First-principles data

Within r2SCAN+rVV10, the band of the rock of CH3 bonded to Si (the 2nd highest in wavenumber of 3 such; 2 modes per cell) at the reacting site after the step O-H* + SiMe3(NMe2) → O-SiMe3* + HNMe2 on hydroxylated α-Al2O3(0001), with 15.3 bridging OH per nm² (1.4 nm² cell) (remark: not checked against measurements; the product may have lower forms) is found to have an infrared intensity (per cell, field normal to the surface) of 2.7 km/mol.